DFT results

We ran DFT (r2SCAN) on GaAlInAs3 [C2221, orthorhombic] and found that its mean atomic volume is 24.6 Å³ per atom. When InAl5N6 [C2/m, monoclinic] is calculated with DFT (PBEsol), the mean atomic volume is 9.1 Å³ per atom. When PbSrSiGeO6 [Pmmm, orthorhombic] is calculated with DFT (PBEsol), the mean atomic volume is 10.6 Å³ per atom. When SnSi2O6 [C2, monoclinic] is calculated with rigid-ion Morse (force field), the mean atomic volume is 14.8 Å³ per atom.